Calculated properties

Crystal & Symmetry & Case & Functional & Remark & Result \\
\hline
Ir$_{5}$MoTi$_{4}$ & No. 123 & (110) facet, 8.1 Å film & r²SCAN+SOC & - & vacuum work function 4.42 eV \\
BaZrAs2O8 & C2/m & Sn substituting for As, 1 in 8 & r²SCAN+rVV10 & - & net μ$_{spin}$ per cell 1 μ_B; largest atomic spin magnetic moment 0.791 μ_B \\
AgAu$_{2}$In$_{2}$Sn & No. 115 & $\mathrm{Li_{Au}}$, 1 in 8 & r²SCAN+rVV10 & - & average DOS within approximately ±0.4 eV of the Fermi level 0.339 states/eV per atom \\
phenacite-type Ge$_{3}$N$_{4}$ & - & $\mathrm{Fe_{Ge}}$, 1 in 18 & MACE-MPA-0 (machine-learned potential) & - & ΔE$_{sub}$ 1.81 eV \\
double perovskite Ba$_{2}$DyNbO$_{6}$ & - & $\mathrm{Cl_{O}}$, 8.33% Cl & TASK & - & average DOS within approximately ±0.4 eV of the Fermi level 0.467 states/eV per atom; spin polarization P close to the Fermi level -90.25 %; net μ$_{spin}$ per cell 9.004 μ_B; largest atomic spin magnetic moment 4.638 μ_B \\
Nb$_{2}$O$_{3}$ & No. 15 & - & r²SCAN & - & calculated energy gap 0.00 eV \\
GePtSc & No. 62 & $\mathrm{Pt_{i}}^{×}$, 24-atom cell & optB88-vdW & - & average DOS within approximately ±0.4 eV of the Fermi level 0.379 states/eV per atom \\
CuMoO$_{4}$-III & - & $\mathrm{Al_{Cu}}$, 1 in 4 & PBEsol & not the ground state & ΔE$_{sub}$ -6.32 eV \\
Al8Si & I4/mmm & - & r²SCAN-L & doubtful & average DOS within approximately ±0.2 eV of the Fermi level 0.418 states/eV per atom \\
Mn2Co4Ga2C & I4/mmm & (101) surface, 8.4 Å film & PBEsol & - & vacuum work function 4.94 eV \\
Se$_{6}$Sn$_{2}$Te & - & 2D form & r²SCAN & - & electron affinity χ 5.05 eV \\
Cd$_{2}$F$_{5}$K & No. 71 & $\mathrm{Br_{F}}$ (3-fold site), 1 in 20 & PBEsol0 & - & calculated largest gap near E$_{F}$ 5.194 eV; calculated electronic gap between occupied and empty levels 5.194 eV \\
K2MoO2S2 & C2/c & neutral Mo interstitial, 28-atom cell & HSE06 & doubtful & largest atomic spin magnetic moment 1.782 μ_B \\
Ti2WIn & P4/mmm & - & TM & - & average DOS within approximately ±0.4 eV of the Fermi level 0.630 states/eV per atom \\
Al$_{2}$FeRh$_{3}$ & No. 123 & (101) facet, 5.6 Å film & HSE06 & - & average DOS within approximately ±0.2 eV of the Fermi level 0.254 states/eV per atom; spin polarization P close to the Fermi level -14.85 %; largest atomic spin magnetic moment 3.683 μ_B \\
Ge3Si2C & P3m1 & neutral Si-on-Ge antisite (next to 1 C), 54-atom cell & LDA & - & average DOS within approximately ±0.4 eV of the Fermi level 0.121 states/eV per atom \\